DFT results

* Zr2CoAs (P21/m): r2SCAN ΔH_f -0.82 eV per atom
* YbU(BO3)2 (R-3): r2SCAN+U ΔH_f -3.18 eV per atom
* AlSbTe3 (P2_1/m, #11): r2SCAN+rVV10 ΔH_f -0.21 eV per atom
* CrTi(PO4)2 (P1, #1): r2SCAN+U ΔH_f -2.64 eV per atom
* RhAg7 (Fm-3m): r2SCAN ΔH_f 0.08 eV per atom
* Sr6Te5 (C2/m, #12): r2SCAN+rVV10 ΔH_f -1.80 eV per atom
* Tl2Cu2MnS4 (C2/m, #12): r2SCAN ΔH_f -0.51 eV per atom
* Mg15Zr (P-6m2, #187): r2SCAN ΔH_f 0.02 eV per atom